DFT results

near-interfacial oxygen vacancy in the GeO2/Ge(111) system, 4.7 Å into the amorphous GeO2 from interface 1, at a site bonded to 2 Ge | TASK (remark: one site in one model; the same calculation in HSE06 missed its lab check) | effective correlation energy U for defect charge q = +1 -1.28 eV
HfSiO4 (I41/amd, tetragonal), phosphorus-on-silicon substitution adjacent to a titanium-on-hafnium substitution, charge 0, C2v symmetry, local vibrational mode: the highest of 2 | r²SCAN (remark: may lie within the host's longitudinal optical band) | fractional contribution to the mode's kinetic energy from the larger contributor of 2 oxygen atoms 1.52 Å from the defect's phosphorus 0.27 | mode kinetic energy fraction on the defect P 0.26 | mode kinetic energy fraction on O at 1.52 Å from the defect P atom (lower value of 2 such neighbors) 0.16 | fractional contribution to the mode's kinetic energy from the larger contributor of 2 oxygen atoms 1.56 Å from the defect's phosphorus 0.03 | mode kinetic energy fraction on O at 1.56 Å from the defect P atom (lower value of 2 such neighbors) 0.03 | angle between the c axis and the displacement of the defect P atom 8 °
monoclinic HfO2, aluminum-on-hafnium substitution adjacent to a lutetium-on-hafnium substitution, charge -2, atom: Al with 6 O at 1.86 to 2.11 Å, part of the defect | r2SCAN ΔSCF (remark: such values missed their lab check, which had only other elements) | Al 2p core-level binding energy shift relative to substitutional Al on the Hf site in charge state -1 -0.37 eV | initial-state component of the Al 2p XPS chemical shift, referenced to aluminum substituting for hafnium in the -1 charge state -0.38 eV | final-state contribution to the Al 2p core-level shift relative to Al on the Hf site in charge state -1 0.01 eV
a Ga dangling bond (backed by three N) near the interface of SiO2 on the polar faces of GaN, 0.7 Å into the GaN from interface 1, the Ga face, (0001), of GaN against SiO2, total charge 0, reaction: among the atoms of Ga-F + H2O, a step that breaks Ga-O, Ga-F and O-H and forms Ga-O, Ga-O and F-H | HISS (remark: one path at one site in one model; a more direct path may be much lower; an end point may not be fully relaxed; may include a change elsewhere in the stack; not checked against measurements) | forward reaction barrier 1.61 eV | activation energy of the reverse reaction 0.04 eV
amorphous multicomponent oxide with In, Ga and Zn cations in a mole ratio of 1:3:6, O atom (bonded to 2 Ga and 2 Zn; 3.67 Å from the defect) at interstitial H (charge -1; as a hydroxyl; nearest metals Ga at 2.5 Å, Zn at 2.5 Å, In at 3.0 Å, In at 3.0 Å and Ga at 3.0 Å) | r²SCAN (remark: such values missed their lab check; a learned potential made the glass; it may ionize in a larger cell; metals trap two of the electrons, and in HSE06 such forms are almost never as stable as charge +1) | nuclear quadrupole coupling constant C_Q of ¹⁷O 2.04 MHz | quadrupolar asymmetry parameter η_Q 0.30
C on O's site with added H near the interface of amorphous HfO2 on amorphous In3GaZn2O8, 0.5 Å into the amorphous In3GaZn2O8 from interface 1 | HISS (remark: one site in one model; the defect moves or rebonds away from this site; the passivant doesn't stay bonded at the defect; not checked against measurements) | binding energy with respect to atomic H (positive = exothermic binding) at E_F = E_V of amorphous In3GaZn2O8 5.29 eV | E_b(H) at E_F = midgap of a-In3GaZn2O8 (vs. free H atom, E_b > 0 means bound) 3.70 eV
Ni atom inserted into amorphous Al2SiO5, charge -1, Fermi level at mid-gap, mean over cells' lowest sites | PBEsol on r2SCAN geometries (remark: not checked against measurements; a learned potential made the glass) | solution energy relative to bulk Ni 3.96 eV | solution energy relative to an isolated Ni atom -1.50 eV
aqueous-phase Ga–N bond scission by HF + H3O⁺ in the GaN model cluster Ga(OH)F(H2O)-NHGa(OH)2(H2O), 3 further explicit waters, etchant at 1 mol/L, its parts already together, a path on which the metal first binds the new group | r2SCAN-D4/SMD//B3LYP-D4 (remark: this method missed its lab check; the change with temperature is unreliable; the metal has fewer neighbors than in many solids, so may react far more easily than its film; the metal may hold too few waters; ωB97M-V's barriers on metals are below measured ones; forms with a further bridge, which can be much lower, were left out) | log₁₀(k_TST/s⁻¹) per bond (80 °C, [preassociated etchant] = 1 M) 1.9
w-AlN, boron-on-aluminum substitution adjacent to a zirconium-on-aluminum substitution, charge 0, spin 1/2, about C1 symmetry, nucleus: Zr with 5 N at 2.08 to 2.77 Å, part of the defect and with the most spin | PBEsol on HSE06 geometries | spin density integrated over the atom's Voronoi cell 0.492 electrons
rhombohedral LaAlO3 (R-3c, rhombohedral), fluorine–vacancy pair moving on the oxygen sublattice, path: the lowest for long-range travel, charge +1 | r²SCAN (remark: the pair may not be bound; an unconfirmed saddle; not checked against measurements) | diffusion barrier 2.91 eV
amorphous Ga-Zn-O with Ga:Zn = 1:1, O atom (neighbours Ga at 1.85 Å (which has 4 O), Ga at 1.88 Å (4 O), Ga at 1.91 Å (4 O)), defect-free, quenched sample 7, 1 eV broadening, energy scale calibrated to ZnO's measured peak | r2SCAN with a full core hole (remark: such values missed their lab check; a learned potential made the glass) | photon energy at which the O K-edge absorption cross section first reaches 0.25 Mb 533.33 eV | E_centroid (O K-edge XAS, 528–548 eV) 538.68 eV | O K-edge XANES peak energy (peak 1 of 3) 535.8 eV | O K-edge XAS peak position (peak 2 of 3) 537.6 eV | O K-edge absorption peak energy (3rd of 3 peaks) 543.4 eV
parallel bilayer WGe2N4, AbBcBbA BcCaCcB → AbBcBbA CaAbAaC sliding, sites lettered from the bottom, anions in capitals | HSE06-D3(BJ) on r2SCAN+rVV10 geometries (remark: not checked against measurements) | change in the electrostatic potential step (top vacuum minus bottom vacuum) -242.2 mV | switchable out-of-plane polarization P_2D (half the absolute change in dipole per area) 1.072 pC/m